Calculated properties

HSE06 ΔSCF on r2SCAN geometries predicts that a Zn atom (neighbours O at 1.95, 1.96 and 2.03 Å; H at 1.70 Å; nearest metal Zn at 2.68 Å; 1.7 Å from the defect) at interstitial H (charge -1; as H on metal; nearest metals Zn at 1.7 Å, In at 1.9 Å, Zn at 2.5 Å, In at 2.9 Å and Zn at 3.2 Å) in non-crystalline In–Ga–Zn oxide with [In]:[Ga]:[Zn] = 1:1:4 (remark: not checked against measurements; a learned potential made the glass; usually not the lowest form at this charge; without the cell's charged background, about 0.2 eV higher per unit of positive charge) has a Zn 2p XPS binding energy shift vs. the mean over Zn atoms in the defect-free film of 0.49 eV.
LAK ΔSCF on r2SCAN geometries gives a Zn atom (neighbours O at 1.90, 1.97, 2.00, 2.17 and 2.40 Å; nearest metal Zn at 2.92 Å) in non-crystalline In–Ga–Zn oxide with [In]:[Ga]:[Zn] = 3:1:1 (quenched structure 4, no defects) (remark: not checked against measurements; a learned potential made the glass) a Zn 2p XPS binding energy shift vs. the mean over Zn atoms in the defect-free film of -0.31 eV.
HSE06 ΔSCF on r2SCAN geometries predicts that a Zn atom (with a share of the trapped electrons; neighbours O at 1.98, 1.99 and 2.17 Å; nearest metal In at 2.57 Å; 1.68 Å from the defect) at an O vacancy (charge 0; the missing O was bonded to 3 In and 1 Zn; nearest metals In at 1.7 Å, Zn at 1.7 Å, In at 2.3 Å, In at 2.6 Å and Ga at 3.6 Å) in glassy InGaZnO4 (remark: not checked against measurements; a learned potential made the glass) has a Zn 2p XPS binding energy shift vs. the mean over Zn atoms in the defect-free film of 0.49 eV.
r2SCAN ΔSCF on HSE06 geometries predicts that a Zn atom (bonded to 1 H at 1.69 Å and 3 O at 1.92 to 1.98 Å; bonded to the added H; 1.4 Å into the amorphous InGaZn4O7 from the interface) at an O vacancy with added 2 H (charge +2; 1.4 Å into the amorphous Al2O3 from the interface) in a stack of all-amorphous Al2O3-on-InGaZn4O7 stack (remark: atoms' shifts narrowly missed their lab check; one small model of the interface; includes a wider rearrangement of the stack) has a Zn 2p binding energy shift with respect to the same atom without the defect of 0.49 eV.
HSE06 ΔSCF predicts that a Zn atom (bonded to 4 O at 1.91 to 2.12 Å; 4.7 Å into the amorphous InGa3Zn2O8 from the interface) in a stack of all-amorphous Al2O3-on-InGa3Zn2O8 stack (remark: atoms' shifts narrowly missed their lab check; one small model of the interface) has an EB − ⟨EB⟩ for Zn 2p (average taken inside the amorphous InGa3Zn2O8) of -0.37 eV.
HSE06 ΔSCF on r2SCAN geometries gives a Zn atom (with a share of the trapped electrons; neighbours O at 1.94 and 2.07 Å; H at 1.77 Å; nearest metal In at 2.56 Å; 1.47 Å from the defect) at an O vacancy holding one H (charge -1; as H on metal; the missing O was bonded to 2 In and 2 Zn; nearest metals Zn at 1.5 Å, Zn at 2.1 Å, In at 2.5 Å, In at 2.5 Å and In at 2.9 Å) in non-crystalline In–Ga–Zn oxide with [In]:[Ga]:[Zn] = 2:1:1 (remark: not checked against measurements; a learned potential made the glass; it may ionize in a larger cell; metals trap two of the electrons, and in HSE06 such forms are almost never as stable as charge +1; includes a lasting rearrangement of the glass; without the cell's charged background, about 0.2 eV higher per unit of positive charge) a Zn 2p XPS binding energy shift vs. the mean over Zn atoms in the defect-free film of 0.19 eV.
r2SCAN ΔSCF gives a Zn atom (neighbours O at 1.99, 2.02 and 2.04 Å; H at 1.62 Å; nearest metal In at 2.90 Å; 1.62 Å from the defect) at an O vacancy holding one H (charge +1; as H on metal; the missing O was bonded to 3 In and 1 Zn; nearest metals Zn at 1.8 Å, In at 2.1 Å, In at 2.3 Å, In at 2.6 Å and In at 3.4 Å) in non-crystalline In-Zn oxide of metal composition In:Zn = 2:1 (remark: not checked against measurements; a learned potential made the glass; without the cell's charged background, about 0.2 eV higher per unit of positive charge) a Zn 2p XPS binding energy shift vs. the mean over Zn atoms in the defect-free film of 0.33 eV.
LAK ΔSCF on r2SCAN geometries predicts that a Zn atom (neighbours O at 1.88 and 1.96 Å; H at 1.59 Å; nearest metal Zn at 2.66 Å; 1.59 Å from the defect) at an O vacancy holding two H (charge +2; as one H on metal and a hydroxyl; the missing O was bonded to 1 In and 2 Zn; nearest metals Zn at 1.9 Å, In at 2.2 Å, Zn at 2.4 Å, In at 3.1 Å and Zn at 3.6 Å) in non-crystalline In–Ga–Zn oxide with [In]:[Ga]:[Zn] = 2:1:3 (remark: not checked against measurements; a learned potential made the glass; without the cell's charged background, about 0.2 eV higher per unit of positive charge) has a Zn 2p XPS binding energy shift vs. the mean over Zn atoms in the defect-free film of 1.25 eV.
PBEsol ΔSCF on r2SCAN geometries predicts that an As_Zn center in wurtzite ZnO (charge +3, atom: Zn with 4 O at 1.92 to 2.24 Å, 3.4 Å from the defect) (remark: such values missed their lab check, which had only other elements) has a ΔEB(Zn 2p) relative to the perfect crystal of 1.44 eV.
HSE06 ΔSCF on r2SCAN geometries predicts that the metal atom (of those within 4 Å) whose 1s level changes most at interstitial H (charge +1) in amorphous In-Ga-Zn oxide (In:Ga:Zn = 10:1:1) (remark: not checked against measurements; a learned potential made the glass; without the cell's charged background, about 0.2 eV higher per unit of positive charge) has a mean shift in Zn 2p core-electron binding energy (ΔCEBE) across 5 sites where the atom is zinc, measured from that element's average in the defect-free film of 0.33 eV, a Zn 2p XPS binding-energy shift from the element's average in the defect-free film (lowest of 5 sites occupied by Zn) of 0.12 eV and an Eb(Zn 2p, highest of 5 Zn sites) − Eb(Zn 2p, defect-free film mean) of 0.55 eV.
HSE06 ΔSCF on r2SCAN geometries gives a Zn atom (neighbours O at 1.89, 1.95 and 2.01 Å; H at 1.71 Å; nearest metal Zn at 2.75 Å; 1.71 Å from the defect) at an O vacancy holding two H (charge 0; as two H on metals; the missing O was bonded to 1 In and 3 Zn; nearest metals Zn at 2.0 Å, Zn at 2.1 Å, In at 2.4 Å, Zn at 2.6 Å and Zn at 2.6 Å) in non-crystalline In-Zn oxide of metal composition In:Zn = 1:5 (remark: not checked against measurements; a learned potential made the glass) a Zn 2p XPS binding energy shift vs. the mean over Zn atoms in the defect-free film of 0.14 eV.
LAK ΔSCF on r2SCAN geometries gives a Zn atom (with a share of the trapped electrons; neighbours O at 2.02, 2.05 and 2.12 Å; nearest metal Ga at 2.34 Å; 1.62 Å from the defect) at an O vacancy (charge 0; the missing O was bonded to 1 Ga and 2 Zn; nearest metals Ga at 1.5 Å, Zn at 1.6 Å, Zn at 2.6 Å, Ga at 2.9 Å and Zn at 3.7 Å) in non-crystalline In–Ga–Zn oxide with [In]:[Ga]:[Zn] = 1:3:6 (remark: not checked against measurements; a learned potential made the glass; includes a lasting rearrangement of the glass) a Zn 2p XPS binding energy shift vs. the mean over Zn atoms in the defect-free film of 0.02 eV.
LAK ΔSCF on r2SCAN geometries gives a Zn atom (neighbours O at 1.91, 1.94, 2.06 and 2.10 Å; nearest metal Zn at 2.77 Å; 3.77 Å from the defect) at interstitial H (charge +1; as a hydroxyl; nearest metals Ga at 2.5 Å, Ga at 2.5 Å, In at 2.6 Å, Ga at 2.9 Å and Ga at 3.3 Å) in amorphous In-Ga-Zn oxide (In:Ga:Zn = 1:2:1) (remark: not checked against measurements; a learned potential made the glass; without the cell's charged background, about 0.2 eV higher per unit of positive charge) a Zn 2p XPS binding energy shift vs. the mean over Zn atoms in the defect-free film of 0.29 eV.
r2SCAN ΔSCF predicts that a Zn atom (neighbours O at 1.92, 1.94, 1.97 and 2.17 Å; nearest metal Ga at 2.91 Å; 2.41 Å from the defect) at interstitial H (charge +1; as a hydroxyl; nearest metals Zn at 2.3 Å, Zn at 2.4 Å, Ga at 2.5 Å, Zn at 2.5 Å and Zn at 2.6 Å) in non-crystalline Ga-Zn oxide of metal composition Ga:Zn = 1:2 (remark: not checked against measurements; a learned potential made the glass; without the cell's charged background, about 0.2 eV higher per unit of positive charge) has a Zn 2p XPS binding energy shift vs. the mean over Zn atoms in the defect-free film of 0.68 eV.
LAK ΔSCF on r2SCAN geometries gives a Zn atom (neighbours O at 1.97, 1.98 and 2.06 Å; H at 1.65 Å; nearest metal Ga at 2.93 Å; 1.65 Å from the defect) at interstitial H (charge -1; as H on metal; nearest metals Zn at 1.7 Å, Zn at 1.9 Å, Ga at 2.4 Å, Ga at 3.2 Å and Zn at 3.3 Å) in non-crystalline Ga-Zn oxide of metal composition Ga:Zn = 1:1 (remark: not checked against measurements; a learned potential made the glass; usually not the lowest form at this charge; without the cell's charged background, about 0.2 eV higher per unit of positive charge) a Zn 2p XPS binding energy shift vs. the mean over Zn atoms in the defect-free film of 0.10 eV.
LAK ΔSCF on r2SCAN geometries gives a Zn atom (neighbours O at 1.90, 1.98, 2.02 and 2.06 Å; nearest metal Zn at 3.05 Å; 2.55 Å from the defect) at interstitial H (charge +1; as a hydroxyl; nearest metals Zn at 2.5 Å, Zn at 2.6 Å, In at 2.8 Å, Zn at 2.8 Å and Zn at 2.9 Å) in non-crystalline In–Ga–Zn oxide with [In]:[Ga]:[Zn] = 1:1:2 (remark: not checked against measurements; a learned potential made the glass; without the cell's charged background, about 0.2 eV higher per unit of positive charge) a Zn 2p XPS binding energy shift vs. the mean over Zn atoms in the defect-free film of -0.18 eV.